With DFT-PBEsol, we obtain for a Ga4PdPtSc2(010) slab (Amm2, #38) (8.4 Å thin film) a surface formation energy of 1.64 J/m².
With DFT-r2SCAN, we obtain for a MoZnN2(11-20) slab (P63/mmc, #194) (7.2 Å thin film) a surface formation energy of 2.69 J/m².
With r²SCAN+D3(BJ), we obtain for a neutral Ta vacancy in Ti5Ta2Pd (Fmm2) (32-atom cell) a density of states N(E) averaged over approximately EF ± 0.4 eV of 1.276 states/eV per atom.
Calculations on W substituting for Pu in PuBi (Fm-3m) (1 in 16) with DFT (LDA) (remark: doubtful) yield a M_tot per cell of 78.19 μB.
Calculations on Zn2CdBe2Se5 (R3m, #160) with DFT-HSE06 yield a theoretical largest gap near EF of 2.415 eV and a theoretical electronic gap between occupied and empty levels of 2.415 eV.
With rev-vdW-DF2, we obtain for a 2D form of InBiSb2Te6 (Pm, #6) (1-layer-thick film) (remark: doubtful: the gap is so narrow that the bands may be inverted) a hole effective mass (harmonic mean over directions) of 0.463 m_0.
Calculations on N substituting for O (site 4 of 4) in YScTa2O8 (C2) (1 in 16) with DFT-r2SCAN yield a lattice parameter a of 6.925 Å, a b-axis length of 10.81 Å, a lattice parameter c of 5.016 Å, a mean dopant–nearest-neighbour distance of 1.950 Å and a relative change in volume per atom of 0.944 %.
Calculations on neutral interstitial copper in Al2GaN2As (P1, #1) (24-atom cell, chemical potentials of the pure elements) with DFT-r2SCAN yield a formation enthalpy of 2.30 eV.
With DFT-r2SCAN, we obtain for a gold-for-aluminum substitution in AlTi3C (C2/m, #12) (1 of 7 replaced) a lattice parameter a of 5.890 Å, a b-axis length of 5.896 Å, a lattice parameter c of 4.167 Å, an average bond length at the dopant site (12 nearest neighbors) of 2.956 Å and a relative change in volume per atom of -0.010 %.
With DFT-r2SCAN, we obtain for a Ge5Si(100) slab (P21, #4) (11.8 Å thick hydrogen-passivated film) a surface energy referenced to the bulk and molecular H2 of 0.256 J/m².
Calculations on InTeS2 (R-3m) with DFT-PBEsol yield a volume per atom of 24.9 Å³/atom.
Calculations on a VLuO3 perovskite(001) slab (10.3 Å thin film) with DFT-PBEsol yield a net magnetic moment μ of 0.40 μ_B/atom.
Calculations on AlB2-type Ga2Ba with DFT-r2SCAN yield a density of 5.308 g cm⁻³ and a nearest-neighbor distance averaged over all atoms of 2.901 Å.
When undoped ZnIn2S4 (phase not stated) is measured, the band gap is 2.6 eV (single crystal, photoelectric measurements). Calculations on a lead-for-indium substitution (6-fold site) in hexagonal ZIS (P-3m1, #164) (1 of 12 replaced) with HSE06+D3(BJ) (remark: doubtful) yield a theoretical largest gap near EF of 0.517 eV, a theoretical electronic gap between occupied and empty levels of 0.517 eV and a M_tot per cell of 1 μB.
Calculations on the (10-10) surface of Ru5Ir (P-62m) (12.1 Å film) with SCAN+rVV10 (remark: doubtful: it includes the strain energy of another functional's geometry) yield a surface formation energy of 4.11 J/m².
With DFT-HSE06, we obtain for a Ru2HfSi2(100) slab (I4/mmm, #139) (4.0 Å thin film) a work function Φ of 4.86 eV.
Calculations on an antimony-for-tantalum substitution in tantalum arsenide (I41md, #109) (1 of 18 replaced) with DFT-r2SCAN yield a substitution energy of 4.55 eV.
With DFT-PBEsol, we obtain for a neutral molybdenum antisite on the zirconium site in MoNbZr (Imma, #74) (36-atom cell, chemical potentials of the pure elements) a formation enthalpy of 1.10 eV.
With DFT-r2SCAN, we obtain for GaAl4As2Sb3 (I-4m2) a formation energy of -0.35 eV/atom.
With r²SCAN+D3(BJ), we obtain for a vanadium-for-zirconium substitution in CdI2-type zirconium ditelluride (1 of 9 replaced) a lattice parameter a of 3.955 Å, a lattice parameter c of 6.678 Å, an average bond length at the dopant site (6 nearest neighbors) of 2.817 Å and a relative change in volume per atom of -1.790 %.
With HSE06+D3(BJ), we obtain for a 2D form of GaInSe3 (P21/m, #11) (1-layer-thick film) a theoretical bandgap of 1.94 eV.
Calculations on a 2D form of 3R-Lu2CCl2 (1-layer-thick film) with r²SCAN+D3(BJ) yield a conduction band minimum below the vacuum level of 4.60 eV.
Calculations on the (010) surface of Ge2Si5C (Cm) (7.3 Å film) with DFT-r2SCAN yield a nearest-neighbor distance averaged over all atoms of 2.114 Å, a distance between the top and bottom atomic planes of the slab of 6.706 Å and a shortest interatomic distance of 1.782 Å.
Calculations on a strontium-for-indium substitution in ZB indium(III) arsenide (1 of 16 replaced) with DFT-r2SCAN yield a lattice parameter a of 6.161 Å, an average bond length at the dopant site (4 nearest neighbors) of 2.945 Å and a relative change in volume per atom of 2.554 %.